DFT results

compound, symmetry, case, functional, remark, energy of substitution [eV]
MnCo2Ge, Fm-3m, "Sb substituting for Mn, 1 in 8", r2SCAN, -, 2.48
Sr2SnO4, P42/ncm, "Cd substituting for Sn, 1 in 4", r2SCAN+D3(BJ)-ATM, -, 5.68
trigonal VZr2Hf2S10, P3m1, "As at the S position (site 2 of 10), substitution level 1/30", MACE-MPA-0+D3(BJ) (machine-learned potential), -, 2.10
orthorhombic In5Ag2Ca, Immm, "Cu at the Ag position, substitution level 1/6", LDA, doubtful: it includes the strain energy of another functional's geometry, 0.26